Calculated properties

ZnTiO3 (Pnma)
functional: DFT-HSE06
elastic Debye temperature: 688.1 K

C$_{30}$H$_{36}$Br$_2$N$_2$O$_4$ (P$\bar{1}$)
functional: r2SCAN+D3(BJ)
lowest optical phonon at the zone centre (negative if imaginary): 29.89 cm⁻¹